Computed values

alpha-Cu₂BaSe₂, Cuᵢ, at the allowed chemical potentials that minimize its formation energy; r2SCAN with HSE06 band edges; formation energy with Fermi level in mid gap: 1.45 eV
FrScSe₂O₈ (space group No. 147), Zn_Sc, in equilibrium with the host's decomposition products; r2SCAN with HSE06 band edges (remark: further charges may be stable); formation energy with Fermi level at valence band top (charge 0): 1.51 eV; formation energy with Fermi level at valence band top (charge -1): 3.40 eV
wurtzite GaN (space group P63mc), interstitial F next to interstitial F; hybrid DFT (HSE06) (remark: the host may rearrange around F_i–F_i(+2); a lower state of F_i–F_i(+2) may be missing); net spin moment (charge +2): 2 μB
AgNa₄F₅ (space group No. 71), V_Ag, at the allowed chemical potentials that minimize its formation energy; r2SCAN with HSE06 band edges (remark: further charges may be stable; Its formation energy is below zero at every Fermi level, so either the crystal takes up this defect in bulk, or a competing phase that would limit it isn't listed); formation energy with Fermi level at valence band top (charge 0): -0.83 eV; formation energy with Fermi level at valence band top (charge -1): 1.13 eV
NbEuO₃ (space group No. 74); DFT (r2SCAN); energy of formation: -3.06 eV/atom
tin(IV) pyrophosphate (space group No. 2), (001)-oriented surface, outermost layer O, subsurface PO, from the bulk band edges; DFT (r2SCAN); ionization energy: 8.66 eV
HgZn2Se3 (space group Cc), Tm on Hg's site, in the growth that favours it most; r2SCAN+rVV10 with HSE06 band edges; formation energy with Fermi level at valence band top (charge +1): 0.42 eV; formation energy with Fermi level at valence band top (charge 0): 1.85 eV
GaInMgTe₄ (space group No. 82), (110)-oriented surface, outermost layer half a plane of MgGa, subsurface Te; r2SCAN+rVV10; filled surface states above valence top: 0.11 eV; empty surface states below conduction bottom: 0.23 eV; tensile surface stress averaged over directions: 0.6 N/m
4H-silicon carbide (space group No. 186), nearest-neighbor Mg_Si–P_Si pair; hybrid DFT (HSE06); binding energy (positive if they attract) (Fermi level at the valence band's top): -0.06 eV; binding energy (positive if they attract) (Fermi level at mid-gap): 1.00 eV; binding energy (positive if they attract) (Fermi level at the conduction band's bottom): 1.00 eV; binding energy (positive if they attract) (between neutral defects): 3.09 eV
LiPrO2 (space group P21/c), C on O's site, site 4e at 0.41 0.24 0.98; r2SCAN with HSE06 band edges (remark: further charges may be stable; 4f levels left out); transition level above valence band (+4/+3): 2.19 eV; transition level below conduction band (+4/+3): 2.77 eV; transition level above valence band (+3/+2): 2.42 eV; transition level below conduction band (+3/+2): 2.54 eV; transition level above valence band (+2/0): 2.61 eV; transition level below conduction band (+2/0): 2.35 eV
IGZO (space group No. 10), nearest-neighbor Sn_In–W_In pair, ordered alloy; hybrid DFT (HSE06); binding energy (positive if they attract) (Fermi level at the conduction band's bottom): -0.37 eV; binding energy (positive if they attract) (between neutral defects): -0.37 eV
MoGaO₄ (space group No. 109); r2SCAN+U; calculated least direct gap: 2.22 eV